Computed values

| Formula | Space group | Theory | B0 [GPa] |
|---|---|---|---|
| PbSiO4 | No. 13 | r²SCAN | 194 |